DFT results

When LuScTa₂O₈ [Cm] is calculated with PBE, the volume is 14.6 Å³/atom.
We ran PBEsol on SnSiGe2 [P3m1] (P3m1 order with 33% unlike pairs) and found that its volume is 24.8 Å³/atom.